DFT results

Mg2Ge5ZnO8 [P4mm], at 0.5 GPa / r2SCAN+rVV10 / threshold energy for strong absorption (10 per micrometer) 3.022 eV / 589 nm reflectivity 21.08 % / optical constant n at 589 nm 2.690 / optical constant k at λ = 589 nm 0.129 / optical constant n at 193 nm 1.700 / optical constant k at λ = 193 nm 1.219
SnZnSi2O6 [R3] / r2SCAN+rVV10 / threshold energy for strong absorption (10 per micrometer) 3.280 eV / 589 nm reflectivity 11.29 % / optical constant n at 589 nm 2.012 / optical constant k at λ = 589 nm 0.000 / optical constant n at 193 nm 1.706 / optical constant k at λ = 193 nm 0.547
Ag2MgSiO4 [I-4] / r²SCAN / threshold energy for strong absorption (10 per micrometer) 4.418 eV / 589 nm reflectivity 10.89 % / optical constant n at 589 nm 1.979 / optical constant k at λ = 589 nm 0.096 / optical constant n at 193 nm 2.120 / optical constant k at λ = 193 nm 0.573
SnGe3Se3Te [Amm2], +2% biaxial strain in the (100) plane / r²SCAN / threshold energy for strong absorption (10 per micrometer) 1.031 eV / 589 nm reflectivity 63.75 % / optical constant n at 589 nm 4.680 / optical constant k at λ = 589 nm 4.403 / optical constant n at 193 nm 1.075 / optical constant k at λ = 193 nm 1.997
LiSbS2 [Pnma], at 3 GPa / GGA-PBEsol / threshold energy for strong absorption (10 per micrometer) 1.909 eV / 589 nm reflectivity 37.00 % / optical constant n at 589 nm 4.022 / optical constant k at λ = 589 nm 0.561 / optical constant n at 193 nm 1.681 / optical constant k at λ = 193 nm 1.834
C3H3BrO2 [Cmc21], at 2 GPa / r2SCAN+D3(BJ) / threshold energy for strong absorption (10 per micrometer) 3.052 eV / 589 nm reflectivity 12.88 % / optical constant n at 589 nm 2.120 / optical constant k at λ = 589 nm 0.000 / optical constant n at 193 nm 1.817 / optical constant k at λ = 193 nm 0.871
Bi2Ge2O7 [C2/m] / GGA-PBEsol / threshold energy for strong absorption (10 per micrometer) 3.457 eV / 589 nm reflectivity 16.66 % / optical constant n at 589 nm 2.380 / optical constant k at λ = 589 nm 0.004 / optical constant n at 193 nm 1.804 / optical constant k at λ = 193 nm 1.308
BaAs3 [P21/c] / r²SCAN / threshold energy for strong absorption (10 per micrometer) 1.691 eV / 589 nm reflectivity 40.81 % / optical constant n at 589 nm 4.172 / optical constant k at λ = 589 nm 1.203 / optical constant n at 193 nm 1.459 / optical constant k at λ = 193 nm 2.326